DFT results

Within rVV10, a 2D sheet of NbS₂Br₂ [C2/m, #12] (3L) is found to have a theoretical bandgap of 1.33 eV.
Within HISS, the (110) surface of K2MnHgCl6 [P-1] (14.4 Å film) (remark: not the ground state; doubtful: the cells may differ in a second way, such as a distortion that only some of them made, so their differences needn't come from the stated change) is found to have a theoretical bandgap of 4.70 eV.